1. B2 nickel monoaluminide (Pm-3m, No. 221): optB88-vdW//rev-vdW-DF2 in VASP energy of formation -0.66 eV/atom; vs experiment: formation enthalpy -28.1 kcal/mol, or -0.609 eV/atom (298 K)
2. ruthenium (0001) surface, bare before adsorption, with 4.0 × 10¹⁴ N atoms/cm² adsorbed, 0.76 nm² slab cell: r2SCAN+rVV10 (remark: from a provisional projection) mean ICOHP of the intact back bonds to Ru before the modification (surface Ru bonded to 1 N of the added atoms) -1.57 eV, mean ICOHP of the intact back bonds to Ru after the modification (surface Ru bonded to 1 N of the added atoms) -1.43 eV
3. CC(O)CC(C)O(a) → CC(O)CCO(a) + C(a) on the molybdenum (321) surface: harmonic transition-state theory on optB88-vdW//rev-vdW-DF2 (remark: the same calculation in rev-vdW-DF2 missed its lab check on barriers) log10 of the forward rate constant in s⁻¹ (200 °C) 1.1, log10 of the forward rate constant in s⁻¹ (300 °C) 3.3, log10 of the forward rate constant in s⁻¹ (400 °C) 4.8, log10 of the backward rate constant in s⁻¹ (300 °C, per site at unit coverages) 2.2
4. polar orthorhombic (Pca21) Hf0.5Zr0.5O2, (111) film at -1% biaxial strain, one quasi-random Hf16Zr16O64 cell, lowest unconstrained path found for polarization reversal in 32 formula units: HSE06 on r2SCAN+rVV10 geometries theoretical band gap (at the transition state) 5.81 eV
5. SiF$_{4}$ bound to hydroxylated monoclinic HfO$_{2}$(-111), areal OH densities: terminal 2.3/nm², bridging 2.3/nm², not dissociated, surface concentration 0.76E14 cm-2: r2SCAN+rVV10 shortest bond from adsorbate F to surface Hf 2.16 Å, shortest bond from adsorbate Si to surface O 1.79 Å, shortest hydrogen bond (O-H···F, from the surface's H to the acceptor) 1.63 Å, largest change in Si-F bond length on adsorption 0.232 Å
6. the reaction RhH* + H* → Rh* + H2* on Si-terminated MnP-type RhSi(011) (axes b < a < c): r2SCAN+rVV10//rev-vdW-DF2 (remark: this method puts whole depositions too far uphill) reaction energy (each species adsorbed separately) 0.90 eV
7. (001)-oriented SrRuO$_{3}$/P4mm-PbTiO$_{3}$/SrRuO$_{3}$ heterostructure with SrO-terminated electrodes under short-circuit boundary conditions, 17 cation planes thick, ending in TiO2, cubic perovskite SrRuO3 strained to fit the film, abrupt single-domain model, at the interface that the polarization points toward: r2SCAN+rVV10 (remark: not checked against measurements) areal density of contacts from the film's Ti to the electrode's Sr 26.6 per nm², shortest length of contacts from the film's Ti to the electrode's Sr 3.41 Å, mean length of contacts from the film's Ti to the electrode's Sr 3.41 Å, areal density of contacts from the film's Pb to the electrode's Sr 6.6 per nm², shortest length of contacts from the film's Pb to the electrode's Sr 3.98 Å, mean length of contacts from the film's Pb to the electrode's Sr 3.98 Å
8. Si nitride Si-N bond cleavage by OH⁻ (Si(NH₂)₃-NHSi(OH)₃ cluster, aqueous phase), 3 further explicit waters, etchant at 1 mol/L, associative path: LC-ωPBE-D3(BJ)/SMD//B3LYP-D4 (remark: this method missed its lab check) Gibbs energy of the reactant complex relative to the separated reactants (25 °C) 1.0 kJ/mol, Gibbs energy of the first transition state relative to the separated reactants (Si-O forms and H transfer, 25 °C) 51.6 kJ/mol, Gibbs energy of the first intermediate relative to the separated reactants (adduct, 25 °C) 39.4 kJ/mol, Gibbs energy of the second intermediate relative to the separated reactants (adduct, 25 °C) -12.6 kJ/mol, Gibbs energy of the third transition state relative to the separated reactants (2 H transfers, 25 °C) 15.7 kJ/mol, Gibbs energy of the third intermediate relative to the separated reactants (adduct, 25 °C) -6.1 kJ/mol
9. perovskite-structured BaTiO$_{3}$, (111) film clamped to the lattice of SrRuO3, space group R3m, pseudocubic axes a ≤ b ≤ c, single domain at 0 K and fixed strain: DFT (LDA) (remark: the same calculation in r2SCAN+rVV10 missed its lab check; functionals disagree over twofold along one direction; the cell is polar, so this may be a frozen ferroelectric's response) lowest principal static permittivity 144, middle principal static permittivity 165, highest principal static permittivity 178
10. cubic indium monophosphide (F-43m, No. 216), chlorine in an interstitial position: hybrid DFT (HSE06) distance from the Cl atom to its nearest neighbour, P (charge +1) 2.17 Å
11. amorphous phase of In-Ga-Zn-O with 1:3:6 cation stoichiometry, Zn atom (bonded to 4 O; 3.03 Å from the defect) at interstitial H (charge -1; as H on metal; nearest metals Zn at 1.6 Å, Ga at 2.4 Å, Zn at 2.8 Å, Zn at 2.9 Å and Zn at 3.0 Å): HSE06 on r2SCAN geometries (remark: such values missed their lab check; a learned potential made the glass; usually not the lowest form at this charge) quadrupole coupling C_Q of ⁶⁷Zn 46.0 MHz
12. gaseous GaCl2Br, name: bromodichlorogallium: B2GP-PLYP-D3(BJ)//ωB97X-D3(BJ) vertical ionization energy 11.28 eV